First-principles data

With DFT-r2SCAN, we obtain for the (01-12) surface of LiFe6Ge4 [R-3m] (ending in Li over Fe and, on the other side, ending in Fe over Ge) a mean surface energy of 1.36 J/m² and a mean tensile surface stress averaged over directions of 1.6 N/m.

With DFT-r2SCAN, we obtain for the (10-11) surface of Co5Ni [P-62m] (ending in Co over Co, Co and Ni and, on the other side, ending in Co over Co and Ni) a mean surface energy of 2.73 J/m² and a mean tensile surface stress averaged over directions of 1.5 N/m.

Calculations on the (10-11) surface of Y3Co11B4 [P6/mmm] (ending in YCo2B2 over Co and, on the other side, ending in Co over YCo3B) with DFT-r2SCAN yield a mean surface energy of 2.41 J/m² and a mean tensile surface stress averaged over directions of 1.5 N/m.

With DFT-r2SCAN, we obtain for the (0001) surface of LaZnSn [P63/mmc] (ending in La over Zn and, on the other side, ending in Zn over Sn) a mean surface energy of 1.23 J/m² and a mean tensile surface stress averaged over directions of 0.4 N/m.

Calculations on the (20-1) surface plane of Ag3SnSe2S2 [C2] (Ag-terminated, with S beneath and, on the other side, S-terminated, with Ag beneath) with r²SCAN+rVV10 yield a mean surface energy of 0.47 J/m² and a mean tensile surface stress averaged over directions of -0.1 N/m.

Calculations on the (10-10) surface plane of ZnS (zinc sulfide) [P3m1] (Zn3S3-terminated, with Zn3S3 beneath and, on the other side, Zn2S2-terminated, with Zn3S3 beneath) with DFT-r2SCAN yield a mean surface energy of 0.83 J/m², a filled surface states above valence top of 2.32 eV, an empty surface states below conduction bottom of 0.28 eV and a mean tensile surface stress averaged over directions of -0.1 N/m.

Calculations on the (0001) surface of Y2PtSi3 [P6/mmm] (ending in half a plane of Y over PtSi3) with DFT-r2SCAN yield a mean surface energy of 1.84 J/m² and a mean tensile surface stress averaged over directions of -0.1 N/m.

With DFT-r2SCAN, we obtain for the (102) surface plane of NbWMo2B4 [Amm2] (Mo-terminated, with 2 B and W beneath and, on the other side, Nb-terminated, with 2 B beneath) a mean surface energy of 3.33 J/m² and a mean tensile surface stress averaged over directions of 3.6 N/m.

With DFT-r2SCAN, we obtain for the (10-11) surface plane of CaNi3 [R-3m] (Ca-terminated, with Ni beneath and, on the other side, Ni-terminated, with Ca beneath) a mean surface energy of 1.45 J/m² and a mean tensile surface stress averaged over directions of 2.2 N/m.

With r²SCAN+U+rVV10, we obtain for the (20-1) surface plane of CoC2O4·2H2O [C2/c] (CoC2O4-terminated, with 2 H beneath and, on the other side, terminated by 2 H, with O beneath) a mean surface energy of 0.37 J/m² and a mean tensile surface stress averaged over directions of 0.6 N/m.

Calculations on the (100) surface plane of NiTi4S8 [C2/m] (terminated by 2 S, with Ti beneath and, on the other side, S-terminated, with S and NiTi2 beneath) with DFT-r2SCAN yield a mean surface energy of 0.40 J/m² and a mean tensile surface stress averaged over directions of -0.2 N/m.

With DFT-r2SCAN, we obtain for the (20-1) surface plane of Ba3Zn4Si2 [C2/m] (terminated by a half-occupied layer of Zn, with Ba beneath and, on the other side, terminated by a half-occupied layer of Zn, with Zn beneath) a mean surface energy of 0.73 J/m² and a mean tensile surface stress averaged over directions of 0.2 N/m.

Calculations on the (110) surface plane of Cu2ZnSnTe3Se [Cm] (terminated by a half-occupied layer of Zn, with Te beneath) with r²SCAN+rVV10 yield a mean surface energy of 0.56 J/m² and a mean tensile surface stress averaged over directions of 0.0 N/m.

Calculations on the (10-11) surface plane of NdAu3Al7 [R-3c] (AuAl-terminated, with Nd beneath and, on the other side, Al-terminated, with Al, AuAl and Al beneath) with DFT-r2SCAN yield a mean surface energy of 1.36 J/m² and a mean tensile surface stress averaged over directions of 0.5 N/m.

With DFT-r2SCAN, we obtain for the (100) surface plane of Y4IrIn [F-43m] (terminated by a half-occupied layer of In, with 2 Ir beneath and, on the other side, terminated by a half-occupied layer of In, with Y beneath) a mean surface energy of 1.25 J/m² and a mean tensile surface stress averaged over directions of 0.5 N/m.

With DFT-r2SCAN, we obtain for the (101) surface plane of ScRuGa [Imma] (Ga-terminated, with Sc beneath and, on the other side, Sc-terminated, with Ru2Ga beneath) a mean surface energy of 1.62 J/m² and a mean tensile surface stress averaged over directions of 1.6 N/m.

With DFT-r2SCAN, we obtain for the (10-12) surface plane of YAuGe [P63mc] (terminated by a half-occupied layer of Au, with Ge and 2 Y beneath and, on the other side, terminated by a half-occupied layer of Au, with Ge beneath) a mean surface energy of 1.19 J/m² and a mean tensile surface stress averaged over directions of 0.8 N/m.

Calculations on the (111) surface of Co2AlSi [Fm-3m] (ending in half a plane of Co over Al and, on the other side, ending in half a plane of Co over Si) with DFT-r2SCAN yield a mean surface energy of 2.31 J/m² and a mean tensile surface stress averaged over directions of 3.1 N/m.

Calculations on the (211) surface plane of UCo [I213] (terminated by U (out of UCo), with Co beneath and, on the other side, U-terminated, with Co (out of UCo) and UCo beneath) with DFT-r2SCAN yield a mean surface energy of 2.29 J/m² and a mean tensile surface stress averaged over directions of 3.1 N/m.

Calculations on the (100) surface plane of Sn5Se7 [C2/m] (Sn-terminated, with Se and Se beneath and, on the other side, Sn-terminated, with Se beneath) with r²SCAN+rVV10 yield a mean surface energy of 0.29 J/m² and a mean tensile surface stress averaged over directions of 0.7 N/m.

Calculations on the (110) surface plane of Cu2HgSnSe2S2 [C2] (Hg-terminated, with Se beneath and, on the other side, S-terminated, with Cu beneath) with DFT-r2SCAN yield a mean surface energy of 0.50 J/m² and a mean tensile surface stress averaged over directions of 0.7 N/m.

With DFT-r2SCAN, we obtain for the (101) surface of PrCuAl3 [I4mm] (ending in Al over Cu and, on the other side, ending in Pr over Al and Al) a mean surface energy of 1.62 J/m² and a mean tensile surface stress averaged over directions of 0.4 N/m.

With r²SCAN+rVV10, we obtain for the (10-10) surface plane of GaGeSb [P-3m1] (terminated by 2 Ga, with GeSb beneath and, on the other side, GeSb-terminated, with GeSb beneath) a mean surface energy of 0.88 J/m² and a mean tensile surface stress averaged over directions of 0.7 N/m.

With DFT-r2SCAN, we obtain for the (10-11) surface plane of LiYGa4 [P-6m2] (Li-terminated, with Ga beneath and, on the other side, Ga-terminated, with YGa beneath) a mean surface energy of 1.11 J/m² and a mean tensile surface stress averaged over directions of 1.0 N/m.

Calculations on the (01-12) surface plane of Sc4RhPt2Zn [R-3m] (terminated by a half-occupied layer of RhZn, with 2 Sc beneath) with DFT-r2SCAN yield a mean surface energy of 1.53 J/m² and a mean tensile surface stress averaged over directions of 1.9 N/m.

Calculations on the (100) surface plane of Mn2Al3 [P4132] (terminated by a half-occupied layer of Al, with Mn beneath and, on the other side, terminated by a half-occupied layer of Al, with Al beneath) with DFT-r2SCAN yield a mean surface energy of 1.60 J/m² and a mean tensile surface stress averaged over directions of 1.2 N/m.

With DFT-r2SCAN, we obtain for the (001) surface plane of Sc2NiCuGa4 [Amm2] (Sc-terminated, with 2 Ga and Ni beneath and, on the other side, Sc-terminated, with 2 Ga and Cu beneath) a mean surface energy of 1.37 J/m² and a mean tensile surface stress averaged over directions of 0.6 N/m.

Calculations on the (11-1) surface plane of SrV(AsO4)2 [C2/m] (O-terminated, with Sr beneath and, on the other side, O-terminated, with As, O and O beneath) with r²SCAN+U yield a mean surface energy of 0.62 J/m², a filled surface states above valence top of 0.14 eV and a mean tensile surface stress averaged over directions of 0.7 N/m.

With r²SCAN+rVV10, we obtain for the (001) surface plane of MgSn3Te4 [P4/mmm] (Sn-terminated, with Te beneath and, on the other side, SnTe-terminated, with Sn beneath) a mean surface energy of 0.32 J/m² and a mean tensile surface stress averaged over directions of -0.2 N/m.

With r²SCAN+U, we obtain for the (011) surface plane of Mg(VO)2(PO4)2 [P21/c] (O-terminated, with a half-occupied layer of Mg and VO beneath) a mean surface energy of 0.94 J/m², a filled surface states above valence top of 0.42 eV, an empty surface states below conduction bottom of 0.34 eV and a mean tensile surface stress averaged over directions of -0.3 N/m.

Calculations on the (101) surface plane of MgBeSi2P4 [I-4] (terminated by a half-occupied layer of Mg, with P and Be beneath and, on the other side, terminated by a half-occupied layer of Mg, with P and Si beneath) with DFT-r2SCAN yield a mean surface energy of 1.22 J/m² and a mean tensile surface stress averaged over directions of 1.6 N/m.

With r²SCAN+rVV10, we obtain for the (100) surface plane of Sr2Bi3 [Pnna] (Bi-terminated, with 2 Sr beneath and, on the other side, terminated by 2 Bi, with 2 Sr beneath) a mean surface energy of 0.56 J/m² and a mean tensile surface stress averaged over directions of 0.7 N/m.